Simulation summary

* diamond (carbon), Au on a lattice site ($\mathrm{Au_{C}}$), charge 0, spin 3/2, about Td symmetry, nucleus: C with 3 C at 1.49 Å and 1 Au at 1.91 Å, 1.91 Å from the atom with the most spin, mean of 4 alike: HSE06 isotropic ¹³C hyperfine coupling constant 16.3 MHz, ¹³C anisotropic hyperfine parameter b (A∥ = a + 2b) 15.0 MHz, Voronoi spin population of the atom 0.378 electrons, s contribution to the site's PAW-sphere spin magnetisation 0.015 electrons, atomic p spin population ρ$_{p}$ (PAW sphere) 0.247 electrons
* 4H-carborundum, Re incorporated on the Si sublattice ($\mathrm{Re_{Si}}$), 4H polytype, charge +1, spin 1, on the quasi-cubic site of Si, about C3v symmetry, nucleus: C with 4 Si at 1.87 to 1.89 Å, 4.38 Å from the atom with the most spin, mean of 6 alike: PBEsol on HSE06 geometries isotropic ¹³C hyperfine coupling constant 1.43 MHz, ¹³C anisotropic hyperfine parameter b (A∥ = a + 2b) 0.41 MHz, Voronoi spin population of the atom 0.006 electrons